- Y2GaAu (Amm2): PET-OMAD-S (machine-learned potential) (remark: doubtful: the cell and its end members may not have kept one structure) ΔE_mix vs. Cmcm YGa and Cmcm YAu 21.15 meV per atom